Task: estimate the harmonic transition-state theory on RPBE//rev-vdW-DF2 result for the Br-transfer step from adsorbed AlHBr to the Mo(110) surface, AlHBr* → AlH* + Br* (remark: no saddle, as the path falls straight to the products).
Answer: log10 of the reverse rate constant in s⁻¹ at 300 °C, per site at unit coverages 9.4